[r2SCAN+rVV10] K2ErPuTe4 (P2/m): electron effective mass = 11.00 m_e
[DFT (r2SCAN)] Sr4CdF10 (I4/m): electron effective mass = 0.67 m_e
[r2SCAN+U] triclinic Cr1 F2 Mg1 O8 P2 V1 (P1, no. 1): electron effective mass = 4.90 m_e
[DFT (r2SCAN)] monoclinic Bi1 Ir1 P1 (P2_1/c, no. 14): electron effective mass = 0.31 m_e
[r2SCAN+rVV10] TeS7Br2 (Pnma): electron effective mass = 2.10 m_e
[r2SCAN+U] tetragonal Mn1 O6 Rh1 Sn1 (P4_2nm, no. 102): electron effective mass = 6.50 m_e
[r2SCAN+rVV10] trigonal Cl2 Er2 Ge1 (P-3m1, no. 164): electron effective mass = 0.29 m_e
[r2SCAN+rVV10] monoclinic Ho2 K3 Sm1 Te6 (C2/m, no. 12): electron effective mass = 0.48 m_e
[DFT (r2SCAN)] orthorhombic Cu1 P1 Pt1 S2 (Cmc2_1, no. 36): electron effective mass = 0.51 m_e
[DFT (r2SCAN)] trigonal As2 Fr3 La1 O8 (P-3m1, no. 164): electron effective mass = 0.40 m_e
[DFT (r2SCAN)] cubic K2 La1 O6 Pu1 (Fm-3m, no. 225): electron effective mass = 17.00 m_e
[r2SCAN+U] rhombohedral Nb3 O24 P6 W1 (R3, no. 146): electron effective mass = 6.30 m_e
[r2SCAN+U] CaCoF4 (I4/mcm): electron effective mass = 3.00 m_e
[r2SCAN+rVV10] monoclinic Cs3 O3 S1 V1 (P2_1/m, no. 11): electron effective mass = 3.80 m_e
[r2SCAN+rVV10] PbSnBr4 (C2/m): electron effective mass = 0.43 m_e
[r2SCAN+rVV10] K5Na3Br8 (R-3m): electron effective mass = 0.37 m_e
[r2SCAN+rVV10] BaCaCdCl6 (P-31c): electron effective mass = 0.65 m_e
[r2SCAN+rVV10] orthorhombic C3H10N2TeZn (Pbcm, no. 57): electron effective mass = 0.61 m_e
[r2SCAN+rVV10] C12H8Cl2MnN4 (P21/c): electron effective mass = 4.90 m_e
[r2SCAN+rVV10] orthorhombic Cu1 Pu1 Rb1 S3 (Cmcm, no. 63): electron effective mass = 7.50 m_e
[DFT (r2SCAN)] tetragonal N2 Ra2 Zn1 (I4/mmm, no. 139): electron effective mass = 0.55 m_e
[DFT (r2SCAN)] BaZn2(AsO4)2 (P21/c): electron effective mass = 0.45 m_e
[DFT (r2SCAN)] orthorhombic magnesium tetraboride (Pnma, no. 62): electron effective mass = 0.48 m_e
[r2SCAN+rVV10] triclinic C14H18N4O2 (P-1, no. 2): electron effective mass = 21.00 m_e
[DFT (r2SCAN)] monoclinic Ag1 Ca1 Se3 Y1 (P2_1/m, no. 11): electron effective mass = 0.45 m_e
[r2SCAN+rVV10] monoclinic scandium sesquitelluride (C2/c, no. 15): electron effective mass = 0.36 m_e
[r2SCAN+U] brownmillerite-type La2Co2O5: electron effective mass = 1.00 m_e
[r2SCAN+rVV10] monoclinic C12H8Br2S (Pc, no. 7): electron effective mass = 6.30 m_e
[r2SCAN+rVV10] monoclinic Ge1 Rb1 S3 Y1 (P2_1/m, no. 11): electron effective mass = 0.52 m_e
[r2SCAN+rVV10] rhombohedral Be1 Bi2 Fr4 (R-3m, no. 166): electron effective mass = 0.21 m_e
[DFT (r2SCAN)] orthorhombic Ca1 Cu2 O4 (Pbcm, no. 57): electron effective mass = 1.20 m_e
[DFT (r2SCAN)] monoclinic La2 Np1 O6 (C2/m, no. 12): electron effective mass = 11.00 m_e